Calculated properties

Crystal  Space group  System  Theory  Result
Ba4RhAsBrCl  P2/m  -1% uniaxial strain along [010]  DFT (r2SCAN)  computed smallest direct gap 1.228 eV
K1 La1 Rb1 Te4 Y1  P2/m  (001)-plane biaxial strain: +0.8%  hybrid DFT (HSE06)  computed smallest direct gap 2.196 eV; energy relative to the unstrained cell 0.847 meV/atom; mean in-plane stress, positive in tension 0.437 GPa
At2 Cl2 Cs2 Pb1  I4/mmm  uniaxial [110] strain of -2%  B3LYP  computed smallest direct gap 3.449 eV
As3 B4 Ga1 P1 Sb1  P1  -  PBEsol+D3  computed smallest direct gap 1.756 eV
KNa2VO4  I-42m  at 7.5 GPa  hybrid DFT (HSE06)  computed smallest direct gap 5.742 eV
InGa2Al3Sb6  Pmm2  -  DD-PBE0  computed smallest direct gap 0.834 eV
B2 Ga1 P3  P3m1  -  HSE12  computed smallest direct gap 2.326 eV
Cs2 S4 Sn1 Th1  P2/m  -  DSH  computed smallest direct gap 2.663 eV
Rb4Sr4AsPBi2  I4mm  -  evGW0@r2SCAN  computed smallest direct gap 1.735 eV
Sr2CdAsSb  Cmc21  +1.5% biaxial strain in the (010) plane  SCAN  computed smallest direct gap 0.548 eV
layered LiCoO2  R-3m  +1.2% uniaxial strain along [1-100]  DFT (PBEsol)  computed smallest direct gap 1.005 eV
RbNa2CuO2  I4mm  on the lattice of KNa2CuO2  DFT (r2SCAN)  computed smallest direct gap 2.445 eV